Calculated properties

Nb_Ta in a-TaB2 (unweighted average over sites) was studied in DFT (r2SCAN) (remark: a learned potential made the glass), where its electrons lost by Nb according to Bader charge analysis equals 1.33 e, its atomic volume of Nb from Bader analysis equals 12.2 Å³, its magnetic moment of the niobium atom, m(Nb) equals 0 μB and its NN distance around Nb equals 2.24 Å.